DFT results

We ran r2SCAN on r2SCAN+rVV10 geometries on a C atom (in a molecule with no bond to the surface; bonded to 2 C and F; one of 2 alike) of intact adsorbed hexafluorobutadiene on amorphous SiO2 with 4.1 OH per nm² (coverage 0.69 per nm²) (remark: one small patch, and a learned potential made the glass; the surface is metastable, as it has a lower form) and found that its net Bader charge of the carbon atom in the ground state is 0.69 e, its Bader atomic charge q(C) in the core-hole final state, hole charge counted is -0.54 e, its screening electrons gained by the adsorbate with the core hole (Bader count, which overstates charge transfer) is 0.05 and its highest minus lowest initial-state C 1s core-level shift (CLS) among like atoms is 0.09 eV.